Computed values

LDA on r²SCAN+rVV10 geometries run on a free-standing (101) film of 8 cation layers cut from polar orthorhombic (Pca21) HfO2, polar axis c, with 3 HF taken up on each face per 36 Å² cell (remark: not checked against measurements; includes the effect of the field from its faces' net charge; it may have no barrier to the lower form; only metastable) finished: surface excess energy per unit area relative to the parent crystal and gaseous HF at 0 K, averaged over both sides = -0.661 J m-2, relative energy ΔE taking the bulk m-phase (P21/c) and isolated HF at 0 K as zero = -139.2 meV per cation, mean HF uptake energy per molecule, relative to the adsorbate-free film (negative if downhill) = -2.171 eV
HSE06 on r²SCAN+rVV10 geometries run on polar o-phase (Pca21) Hf0.5Zr0.5O2 (111) film with 2 layers of metal ions and vacuum on both sides, polar c axis, layer-by-layer Hf/Zr ordering, 4 adsorbed H2O per face per 45 Å² surface unit cell (remark: not checked against measurements; includes the effect of the field from its faces' net charge) finished: surface excess energy per unit area relative to the parent crystal and gaseous H2O at 0 K, averaged over both sides = -0.190 J m-2, relative energy ΔE taking the bulk m-phase (P21/c) and isolated H2O at 0 K as zero = -68.2 meV per cation
r²SCAN on r²SCAN+rVV10 geometries run on polar o-phase (Pca21) ZrO2 (011) film with 8 layers of metal ions and vacuum on both sides, polar axis c, with 1 × (O²⁻ added on the positive face and O²⁻ taken off on the negative face) per 38 Å² cell (remark: not checked against measurements; includes the effect of the field from its faces' net charge; it may have no barrier to the lower form; only metastable) finished: surface excess energy per unit area relative to the parent crystal, averaged over both sides = 1.699 J m-2, excess energy over the monoclinic bulk crystal (space group P21/c) = 551.6 meV per cation